Computed values

ordered BiOCl₀.₅Br₀.₅ [P4mm], two-dimensional crystal, layer count 2 / rev-vdW-DF2 (remark: doubtful) / hole mass (harmonic mean over directions) 1.171 m_e
BeZn₃Se₄ (112̄0) [R3m], 5.8 Å thick film / DFT-HSE06 / mean distance to the nearest neighbour 2.326 Å / distance between the film's outermost nuclei 4.362 Å / shortest distance between two atoms 2.151 Å
Pt₃In₂Sb (010) [Cmcm], 10.6 Å thick film / DFT-r2SCAN (remark: doubtful) / density of states within about 0.2 eV of the Fermi level 0.459 states/eV per atom
LaAl₄ [I4/mmm], neutral Bᵢ center, cell size N_atoms = 25 / r2SCAN+rVV10 / density of states within about 0.4 eV of the Fermi level 0.407 states/eV per atom
CaCuIn₂ [Cmcm] / DFT-r2SCAN / energy of formation -0.4 eV/atom
NiZnAs [F4̄3m], Ag_Ni center, on 1 of 8 sublattice sites / DFT (LDA) / density of states within about 0.4 eV of the Fermi level 0.353 states/eV per atom
RhCo₂Ni₉ [P4/mmm], neutral Co_Rh center, cell size N_atoms = 48 / DFT-r2SCAN / density of states within about 0.4 eV of the Fermi level 1.069 states/eV per atom / spin polarisation near the Fermi level -72.03 % / net spin moment of the cell 48.05 μB / largest spin moment on one atom 2.070 μB
MgHf₂In₃ [P4/mmm], Hg_In center (next to 4 Hf, 4 In and 4 Mg), 16.7% Hg substitution / DFT-PBEsol / density of states within about 0.4 eV of the Fermi level 0.533 states/eV per atom
ZrTi₂N₄ [Cmcm], Ta_Ti center, on 1 of 12 sublattice sites / optB88-vdW / density of states within about 0.4 eV of the Fermi level 0.082 states/eV per atom
LaNiGe2 [Pnma] / DFT-r2SCAN / volume 20 Å³/atom
BeAg2I4 [I-42m], (101) surface, 11.2 Å film / DFT-PBEsol / calculated band gap 2.8 eV
Fr2NaFeCl6 [Fm-3m], neutral Cl vacancy, 30-atom cell / DFT-PBEsol / net spin moment of the cell 14 μB / largest spin moment on one atom 3.811 μB